DFT results

[r²SCAN] Pt4In (Imma), (001) surface, 6.9 Å film: calculated bandgap = 0.00 eV